DFT results

| compound | case | functional | remark | result |
|---|---|---|---|---|
| the transition state of the gas-phase protolysis MoI4 + CH3CH(CH3)OH → Mo(CH3CH(CH3)O)I3 + HI | triplet path | ωB97X-D3(BJ) | - | magnitude of the imaginary wavenumber 778 cm-1; sum of Hirshfeld charges on the atoms of the first reactant -0.04 e; fragment spin population of reactant 1 1.94 |
| the aqueous cleavage of the In-As bond of InCl2(H2O)-AsH2 (a cluster model of InAs) by acid hydrolysis with H3O⁺ | 3 further explicit waters, etchant at 1 mol/L, hydrolysis | ωB97M-V/C-PCM//B3LYP-D4 | this method missed its lab check; includes the metal's uptake of water; the metal may hold too few waters | ΔG(TS1) relative to reactants at infinite separation, 2 H transfers, 25 °C 78.1 kJ/mol |